Simulation summary

F-decorated MoS$_2$ single layer, 5.7 F adatoms per nm², reaction F(g) → F(surface), periodic surface cell, 1.40 nm² in area / rev-vdW-DF2//r2SCAN+rVV10 (remark: not checked against measurements; a rebuilt layer, which a real surface needn't reach; its electronic state is in doubt) / mean reaction energy (from zero up to this coverage): -2.97 eV